Computed values

Crystal; System; Functional; Remark; Thermodynamic transition level ε(+2/+1) relative to the 4H-SiC valence band maximum [eV]
a Si vacancy near the interface of SiO2 on 4H-SiC(11-20); 0.7 Å into the 4H-SiC from interface 1, at a site bonded to 3 C + 1 O; HISS; "one site in one model; the defect moves or rebonds away from this site; includes a wider rearrangement of the stack; the same calculation in HSE06 missed its lab check"; 1.61